Simulation summary

Task: estimate the MS2 result for Zn4SeTe3 (P-4m2, tetragonal).
Answer: hole mass (harmonic mean over directions) 0.226 m_e